According to DFT-r2SCAN, SrRh6Bi4 (P-6m2, no. 187) has a V/N of 20 Å3/atom. At the r²SCAN+D4 level, Lu2SbO3Br3 (C2/m, no. 12) shows a V/N of 20 Å3/atom. At the r²SCAN+rVV10 level, Rb3ScV2O8 (P-3m1) shows a shear modulus μ of 32 GPa and a Young's modulus E of 81 GPa. According to a test of r²SCAN's magnetic order (no splitting calculated), MgNiS4 (P21/c, no. 14) has an average altermagnetic splitting ⟨ΔE⟩ from HSE06 of 0.000 eV.